crystal, symmetry, theory, enthalpy of formation [eV atom⁻¹]
Zn2Cd3HgS4Se2, P1, DFT (PBEsol), -0.59